{"formula": "MgCuAgHfTe4", "sg": "I-4", "xc": "LDA", "remark": "doubtful: it includes the strain energy of another functional's geometry", "ΔE_mix vs. I-42m MgCu2HfTe4 and I-42m MgAg2HfTe4 [meV/atom]": -8.214}